{"formula": "InGaZnO₄ with an amorphous structure", "case": "O atom (bonded to 2 Ga and 1 Zn; 2.86 Å from the defect) at an O vacancy holding one H (charge +1; as H on metal; the missing O was bonded to 1 In, 1 Ga and 1 Zn; nearest metals Ga at 1.8 Å, Zn at 2.1 Å, In at 2.4 Å, Zn at 3.0 Å and Ga at 3.5 Å)", "xc": "DFT-r2SCAN", "remark": "such values missed their lab check; a learned potential made the glass; includes a lasting rearrangement of the glass", "C_Q (e²qQ/h) of ¹⁷O [MHz]": 4.71, "asymmetry η_Q of the quadrupole coupling tensor": 0.48}